Calculated properties

Y3Ge5 (Fdd2), (031) surface
functional: RPBE
adsorption energy of whole H2 in RPBE: -0.08 eV

zircon-type DyVO4, (100) surface plane, atoms: as cut
functional: r²SCAN+rVV10
remark: 4f levels left out
semilocal ionisation energy: 7.76 eV
semilocal electron affinity: 4.43 eV

hexagonal LiPuGa4 (P-6m2)
functional: r²SCAN+rVV10
remark: the magnetic order is undecided
largest atomic moment: 4.89 μB
magnetisation: 0.54 T
size of the spin polarisation at Fermi level: 84 %

Ti2CuAl3 (R-3m)
functional: r2SCAN
formation energy: -0.44 eV/atom

hexagonal LaPt4Zn6 (P-6m2)
functional: RPBE
remark: −2.17 eV on another face
adsorption energy of Cl by RPBE: -1.49 eV

tetragonal Mn13Fe2 (P-421m)
functional: r2SCAN
net magnetic moment: 0.02 μB/atom

tetragonal Sc2Sb (P4/nmm)
functional: r²SCAN+rVV10
bulk modulus: 79 GPa

monoclinic Ti2GeSi (P21/m)
functional: PBEsol
shear modulus: 92 GPa
Young's modulus: 229 GPa

monoclinic Rb3InO3 (P21/c), (10-1) surface plane
functional: r2SCAN
surface energy: 0.38 J/m2

CsCdAuS2 (Cmme)
functional: HSE06
calculated least direct gap: 3.32 eV

tetragonal BaAg2GeS4 (I-42m)
functional: r2SCAN
electronic permittivity by r2SCAN: 6.00

monoclinic Y2Co (C2/m)
functional: r2SCAN
volume: 25.0 Å³/atom

orthorhombic Cu3NbTe2Se2 (Cmm2), (110) surface plane, atoms: as cut
functional: r²SCAN+rVV10
semilocal ionisation energy: 4.30 eV
semilocal electron affinity: 3.21 eV

orthorhombic KLi2FeO3 (Cmcm)
functional: r²SCAN+U
net magnetic moment: 0.00 μB/atom

cubic La3IrCl3 (I4132)
functional: r²SCAN+rVV10
bulk modulus: 31 GPa

orthorhombic BaCaNi3Ge2 (Pmma)
functional: r2SCAN
net magnetic moment: 0.00 μB/atom

monoclinic Mg2Ag3Ga (P2/m)
functional: BEEF-vdW
formation energy: -0.15 eV/atom

tetragonal CuGaGeTe4 (I-4)
functional: derived from HSE06, and from the study of doping limits (r²SCAN+rVV10, against HSE06's band edges)
span between the two doping limits: 0.57 eV

monoclinic Ca5Au2 (C2/c), (11-1) surface plane
functional: r2SCAN
work function: 2.83 eV

B2 FeCo, (210) surface plane
functional: r2SCAN
work function: 4.34 eV

triclinic Hf27Zr26TaN54 (P-1)
functional: r2SCAN
volume: 11.8 Å³/atom

orthorhombic Mg2HgS3 (Cmc21)
functional: r²SCAN+rVV10
density: 4.09 g/cm³
energy above competing phases: 51 meV/atom
cohesive energy: 3.42 eV/atom

orthorhombic Pd3Pt2Sb (Cmmm)
functional: r2SCAN
density: 14.54 g/cm³
energy above competing phases: 28 meV/atom
cohesive energy: 4.62 eV/atom
states at Fermi level: 0.63 per eV per atom

monoclinic K2Ga4O7 (C2/c)
functional: an optimally tuned hybrid (PBE-based, with a spin-orbit correction)
calculated excess of the least direct gap over the band gap, by the optimally tuned hybrid: 0.07 eV